DFT results

crystal	symmetry	system	theory	remark	result
gaseous AlCl2Br⁺	-	doublet, cation of: bromodichloroaluminium	ωB97X-D3(BJ)	-	maximum Hirshfeld atomic spin population for Cl 0.31; Hirshfeld spin population on the Br atom 0.68
gaseous Cu(NEt2)⁺	-	doublet, cation of: (diethylamido)copper	ωB97X-D3(BJ)	-	ZPE correction 3.739 eV
surface reaction MoO2F_ads → MoO2_ads + F_ads on Mo(110) with 16.9 × 10¹⁴ cm⁻² of preadsorbed Si	-	lateral cell area: 1.12 nm²	r2SCAN+rVV10//rev-vdW-DF2	the same calculation in rev-vdW-DF2 missed its lab check on clean surfaces' barriers; the surface itself rearranges; the layer rearranges into a higher form than its reference, and a lower one may exist; an adsorbed state may be short-lived; the barrier may be too high, as the path starts above the reactants' lowest state	barrier height from the adsorbed reactant to the transition state 0.88 eV
amorphous multicomponent oxide with In, Ga and Zn cations in a mole ratio of 1:1:4	-	O atom (neighbours Zn at 1.87 Å (which has 3 O), Zn at 2.02 Å (5 O), Zn at 2.06 Å (4 O), Zn at 2.14 Å (5 O)), quenched structure 1, no defects, broadening of 1 eV, energy axis shifted so the ZnO peak matches experiment	LAK with a full core hole on r2SCAN geometries	such values missed their lab check; a learned potential made the glass	X-ray absorption onset E_onset at the O K edge (0.25 Mb criterion) 531.53 eV; center of mass of the O K-edge XAS spectrum between 528 and 548 eV 538.49 eV; position of the 1st of 4 absorption peaks at the O K edge 533.5 eV; energy of the 2nd of 4 peaks in the O K-edge XANES 536.2 eV; position of the 3rd of 4 oxygen K-edge X-ray absorption peaks 538.6 eV; oxygen K-edge absorption peak energy (4th of 4 peaks) 544.8 eV
the fcc Cu(111) / fcc Ir(111) junction	-	listed from the bottom up, matched at 13:12 surface cells, strained by up to 1.7%, each crystal's close-packed rows turned from the last one's by 16°	DFT (r2SCAN)	an idealized interface	Cu–Ir interlayer distance (Cu below, Ir above) 2.14 Å; shortest Cu–Ir distance across the interface between the lower Cu and upper Ir slabs 2.55 Å
Ta2C	P-3m1, trigonal	aluminum at the tantalum position (AlTa), rich conditions defined by equilibrium with the elemental solids or by vacancy formation energies falling to zero, other intermetallic or compound phases disregarded	DFT (r2SCAN)	not checked against measurements	dissolution energy of Al from bulk Al (Ta-rich) 1.72 eV; dissolution energy of Al from bulk Al (C-rich) 0.62 eV
gas-phase formation of the bare Se⁺ ion via e⁻ + Se(NH2) → Se⁺ + NH2 + 2e⁻	-	-	B2GP-PLYP-D3(BJ)//ωB97X-D3(BJ)	not checked against measurements	thermochemical threshold at 0 K 12.31 eV
2H-WSe2	P63/mmc	As on W's site, with the pure elements as reservoirs	r2SCAN+rVV10 with HSE06 band edges	not checked against measurements	formation energy for E_F in the middle of the band gap 4.22 eV; ground-state defect charge for E_F − E_V = E_g/2 -1 e
epitaxial Ta strained to the in-plane lattice of Pt(110)	-	-	r2SCAN+rVV10	-	misfit strain ε_m, fcc (110) reference at equal volume per atom (tensile positive) -5.4 %
Ta_2 on the (101) surface of α-cristobalite SiO2 bearing 4.9 F atoms per nm²	-	minimum-energy configuration found, non-reacted with the surface	HSE06+D3(BJ)//r2SCAN+rVV10	the same calculation in r2SCAN+rVV10 missed its lab check; rests on an intact structure that is metastable against reacting with the surface	binding energy per atom relative to isolated adatoms (positive = bound) 2.36 eV; adatom detachment energy (one atom, final state an isolated adatom) 4.73 eV; E_b = (E_slab + n E_atom − E_cluster/slab)/n 2.75 eV
In-Zn-O in the amorphous phase (In:Zn at. ratio 1:1)	-	O atom (bonded to 2 In and 1 Zn; to 3 In and 1 Zn without the defect; 3.03 Å from the defect) at an O vacancy holding one H (charge -1; as H on metal; the missing O was bonded to 2 In and 1 Zn; nearest metals In at 1.6 Å, In at 1.8 Å, Zn at 2.3 Å, In at 3.2 Å and In at 3.3 Å)	DFT (r2SCAN)	such values missed their lab check; a learned potential made the glass; the structure isn't a minimum in HSE06; it may ionize in a larger cell; metals trap two of the electrons, and in HSE06 such forms are almost never as stable as charge +1	¹⁷O quadrupole coupling constant (C_Q) 3.26 MHz; EFG asymmetry parameter η 0.25
S-site Cl in free-standing 1T-PtS2 single layer	-	-	r2SCAN+rVV10	not checked against measurements	E_f(q=0), references Cl2 gas and α-S 0.42 eV
the gas-phase ion-pair formation e⁻ + SiMeEt → SiMe⁺ + C2H5⁻ + e⁻	-	-	r2SCAN-D4//ωB97X-D3(BJ)	not checked against measurements	thermochemical threshold at 0 K 10.32 eV
gas-phase dissociative ionization e⁻ + GaMe3(OH2) → GaMe3⁺ + H2O + 2 e⁻	-	-	B2GP-PLYP-D3(BJ)//ωB97X-D3(BJ)	not checked against measurements	thermochemical threshold at 0 K 8.90 eV
1,3-cyclohexadiene adsorbed on hydroxylated α-Al2O3(0001), with 15.3 bridging OH per nm²	-	molecular adsorbate, areal density 0.73 nm⁻²	ωB97M-V//r2SCAN+rVV10	not checked against measurements	adsorbate binding energy E_b (more negative = stronger binding) -0.63 eV
bare CoSi2(111), ending in a Si-Co-Si trilayer	-	surface Co atom (bonded to 7 Si, and to S of the adsorbate; 0.5 Å below the adsorbate-free surface's top heavy atom) beside reacted H2S (split into SH (on Co and Si) and H (on Co)), coverage 0.91 per nm²	PBEsol ΔSCF on r2SCAN+rVV10 geometries	its lab check passed, but had no case like this; other products may be lower	Co 2p3/2 core-level shift with respect to the substrate line -0.17 eV
initially bare amorphous InGaZnO4 surface at an adsorbed HBr coverage of 12.0 nm⁻²	-	removal of one surface atom as ZnBr2(g), A = 1.16 nm² per surface cell	r2SCAN+rVV10	not checked against measurements; a rebuilt layer, which a real surface needn't reach; an upper bound; one patch of a glass that a learned potential made	energy of removal at the most favourable site found, using surface ligands where any are needed 1.64 eV
AlN (10-10) face with all top aluminum sites singly occupied by NH2 and all top nitrogen sites singly occupied by hydrogen	-	Cl atom (in ClMoO2; bonded to Mo) of the adsorbed product of the step N-H* + MoO2Cl2 → N-MoO2Cl* + HCl, adsorbed at an areal density of 1.08/nm²	HSE06 ΔSCF on r2SCAN+rVV10 geometries	not checked against measurements; the product may have lower forms	Cl 2p3/2 XPS chemical shift referenced to the Cl atom bonded to Mo in the free MoO2Cl2 molecule -3.99 eV
bare W(110)	-	reaction [C5H7O2]* + MoCl5 → Cl* + [C5H7O2]MoCl4* at a full inhibitor layer of acetylacetone (enol) (bound by Hacac → C5H7O2* + ½ H2; 2.7 per nm²), 1.48 nm² cell, gas at 10 Pa	transition-state theory on rev-vdW-DF2//r2SCAN+rVV10	not checked against measurements; a lower path may exist; from a constrained structure, not a true saddle; other bonds change too; the top may be a constrained point on the way into the layer; with estimated vibrations	log10 k_r (reverse reaction, k_r in s⁻¹) at 400 °C 5.0
the transition state of the gas-phase reaction Hf(CH3)2Cp2 + cyclo[NHSiH2NHSiH2] → Hf(cyclo[NSiH2NHSiH2])(CH3)2Cp + CpH	-	singlet path; second reactant: a molecular model of a silazane ring of two Si; surface modeled: silicon nitride	ωB97X-D3(BJ)	-	interatomic distance R(Hf-C) of the cleaving bond 2.74 Å; breaking-bond Hf-C MBO 0.59; interatomic distance R(H-N) of the cleaving bond 1.42 Å; breaking-bond H-N MBO 0.27; length of the forming Hf–N bond 2.17 Å; Mayer bond order of the developing hafnium–nitrogen bond 0.65
O vacancy in an O-enriched stack of amorphous HfO2 between W(110) electrodes, 6.2 extra O per nm²	-	interface 2, a-HfO2 side, 8.0 Å from the electrode's surface plane, site bonded to 3 Hf, 8.8×10¹³ /cm²	LAK	one site in one model; not checked against measurements	defect formation energy at the electrode Fermi level, referenced to O2 molecules 7.08 eV; E_scav(O), this site → interstitial in the electrode interior (negative = exothermic) 7.57 eV; E(O moved to nearer interface) − E(O at this site) 2.81 eV
Ni diffusion along the Σ9 (221)[1-10] symmetric tilt grain boundary in fcc Cu	-	-	DFT (PBEsol)	the same calculation in r2SCAN missed its lab check	ΔE_sub of Ni relative to the most stable Ni state there 0.00 eV; energy of the Ni–vacancy complex on Cu sites above the most stable Ni configuration there 0.69 eV; E(Ni interstitial or interstitialcy) − E(most stable Ni state there) 0.98 eV
a-SiCN:H with 21 at.% H (modeled as Si46N32C26H28)	-	one NH3 molecule	PBE0-D3(BJ) on r2SCAN+rVV10 geometries	not checked against measurements; the glass is a bond-switching model; for the intact gas, which may also react with the glass; in some cells one of the path's saddles is unconfirmed, so the barrier may be too low, or a lower path may be missing, or counted from a lower form of the glass	activation energy for permeation, from the gas phase to the top of the easiest path through the glass (median of 5 cells) 1.71 eV; median diffusion barrier over 5 cells (highest point on the lowest-barrier path through the glass, relative to the lowest-energy site) 2.28 eV
gas-phase abstraction Ir(MeCp)(chd) + NH2 → Ir(cyclo[CH2CHCHCHCHCH])(MeCp) + NH3	-	chd: 1,3-cyclohexadiene	transition-state theory with Eckart tunneling on PW6B95-D3(BJ)//ωB97X-D3(BJ)	not checked against measurements	log₁₀ of the second-order rate constant (cm³ molecule⁻¹ s⁻¹) in the infinite-pressure limit at 100 °C -14.5; log₁₀ of the second-order rate constant (cm³ molecule⁻¹ s⁻¹) in the infinite-pressure limit at 200 °C -14.4; log₁₀ of the second-order rate constant (cm³ molecule⁻¹ s⁻¹) in the infinite-pressure limit at 300 °C -14.2; log₁₀ of the second-order rate constant (cm³ molecule⁻¹ s⁻¹) in the infinite-pressure limit at 400 °C -14.1
Cu segregant at the Ti-terminated Mo(110)/TiN(111) coincidence interface	-	A = 0.98 nm² per solute, coincidence lattice of 14:13 surface meshes, azimuthal rotation 0.8°, TiN strained by 0.2% and -2.7%	RPBE	not checked against measurements; an idealized interface, with no sites tried inside the TiN	minimum segregation energy over all sites, relative to a substitutional site in bulk Mo (negative if bound) -0.35 eV
single gas-phase pair of neutral Na and As atoms	-	lowest-lying state found, measured from the free-atom dissociation limit	scalar-relativistic CCSD(T)	not checked against measurements	interaction energy at a separation of 0.5 Å 734.5 eV; interaction energy at a separation of 0.6 Å 433.8 eV; interaction energy at a separation of 0.7 Å 259.2 eV; interaction energy at a separation of 0.8 Å 153.7 eV; interaction energy at a separation of 0.9 Å 93.14 eV; interaction energy at a separation of 1 Å 58.47 eV
Y adsorbed on free-standing single-layer h-BN	-	-	r2SCAN+rVV10	the conduction band edge is a weakly bound state; such values missed their lab check	(2+/1+) thermodynamic transition level below the conduction band edge 6.32 eV; (1+/0) thermodynamic transition level below the conduction band edge 3.09 eV
bare TiN(100)	-	reaction Ru(EtCp)2 → C14H17Ru* + H* (by C-H scission, on the surface's metal atoms; Ru(EtCp)2 = bis(ethylcyclopentadienyl)ruthenium) at a full inhibitor layer of methanethiol (bound by MeSH → CH3S* + ½ H2; 6.2 per nm²), less one molecule per cell,, 1.78 nm² cell, gas at 10 Pa	transition-state theory on rev-vdW-DF2//r2SCAN+rVV10	not checked against measurements; a higher saddle may lie on the way; assumes that the H is carried off; with estimated vibrations	log₁₀ of the net reaction rate per surface site (s⁻¹) at 150 °C, side reactions ignored -25.0; log₁₀ of the net reaction rate per surface site (s⁻¹) at 250 °C, side reactions ignored -20.4; log₁₀ of the net reaction rate per surface site (s⁻¹) at 350 °C, side reactions ignored -17.3
wz-AlN:Ca,Si with 16.7% Ca and 16.7% Si as percentages of all cation sites	-	(0001) growth plane, +2% biaxial strain, disorder represented by a single quasi-random Al32Ca8Si8N48 supercell	DFT (PBEsol)	not checked against measurements	cell parameter a 3.251 Å; c 5.004 Å
perovskite-type CaTiO3 in which zirconium replaces 1 of the titanium atoms in 8 formula units	-	stress-free, space group P1, pseudocubic axes a ≤ b ≤ c	DFT (PBEsol)	not checked against measurements	lattice parameter along the a axis 3.821 Å; lattice parameter b 3.836 Å; lattice constant c 3.841 Å; V/Z 56.29 Å3; average bond angle at anions shared by neighboring octahedra 152.2 °; maximum absolute deviation of the lattice angles α, β, γ from 90° 1.3 °
gaseous GaBr3(OMe2)	-	name: tribromo(dimethyl ether)gallium	binary-encounter-Bethe (BEB) theory on Hartree-Fock orbitals with an ωB97M-V threshold	not checked against measurements	total electron-impact ionization cross section at 100 eV 20.0 Å²; total electron-impact ionization cross section at 200 eV 15.7 Å²; total electron-impact ionization cross section at 500 eV 9.23 Å²; total electron-impact ionization cross section at 1000 eV 5.64 Å²
polar o-ZrO2 co-doped on the cation sublattice with Y (6.25%) and Nb (6.25%)	-	zero stress, one Zr28Y2Nb2O64 special quasirandom structure (SQS)	DFT (r2SCAN)	not checked against measurements	one third of the trace of the optical dielectric tensor 5.07